{"compound": "carbon", "space_group": "Fd-3m", "system": "lithium interstitial at the 30° Shockley partial, Burgers vector 1/6⟨112⟩, line along ⟨110⟩, glide plane (111), core structure: glide set, with its core atoms paired along the line, one defect per 10.1 Å of line", "method": "HSE06 on r2SCAN geometries", "remark": "not checked against measurements", "equilibrium charge state q at the dislocation core for EF = E_VBM + Eg/2 [e]": 1, "most stable charge state in the bulk with the Fermi level at mid-gap [e]": 1, "+1/0 charge-state transition energy at the dislocation core, referenced to the bulk valence band edge [eV]": 3.55, "0/-1 charge-state transition energy at the dislocation core, referenced to the bulk valence band edge [eV]": 3.84}
{"compound": "Ge", "space_group": "Fd-3m", "system": "Zn on Ge's site at the perfect screw dislocation, Burgers vector 1/2⟨110⟩, line along ⟨110⟩, core structure: glide set, reconstructed with a double period, one defect per 16.1 Å of line", "method": "HSE06 on r2SCAN geometries", "remark": "not checked against measurements; an electronic state is unsure", "thermodynamically stable defect charge state at the core, EF at 48% of the band gap above the VBM [e]": -2, "stable q (bulk site, EF 48% of the way from VBM to CBM) [e]": -2, "0/-1 charge-state transition energy at the dislocation core, referenced to the bulk valence band edge [eV]": 0.22, "-1/-2 charge-state transition energy at the dislocation core, referenced to the bulk valence band edge [eV]": 0.30}